DFT results

substrate-free HfO2 film with a thickness of 6 cation layers, cut parallel to the (111) plane of the polar Pca21 crystal, polar axis c, with 1 × (OH⁻ added on the positive face and H⁺ added on the negative face), doped with 1 Al for Hf and 1 interstitial H per 45 Å² cell, dopants in the outermost cation layer at the polarization's positive face by r²SCAN+rVV10 (remark: not checked against measurements) => Al solution energy with α-Al2O3 and H2O as reactants and monoclinic HfO2 as product -0.410 eV per Al
unsupported (100) thin film of β-phase (C2/m) Ga2O3 with a thickness of 6 cation layers, p(2×1), bare surfaces, 1 Al_Ga per 35 Å² cell in the top cation layer, hkl on a = 12.2, b = 3.0, c = 5.8 Å by r²SCAN on r²SCAN+rVV10 geometries (remark: not checked against measurements) => solution energy (taking up corundum and giving off β-Ga2O3) 0.257 eV per Al, change in vacuum-level offset upon doping (face nearer the dopants minus far face) -0.05 eV
a free-standing (101) film of 6 cation layers cut from anatase (I41/amd) TiO2, 2×1 cell, bare, doped with 1 Al for Ti and 1 F for O per 39 Å² cell, dopants in the middle layers by r²SCAN on r²SCAN+rVV10 geometries (remark: not checked against measurements) => solution energy (taking up corundum and HF and giving off rutile TiO2 and H2O) -0.395 eV per Al, doping-induced change in vacuum-level offset (absolute value) 0.10 eV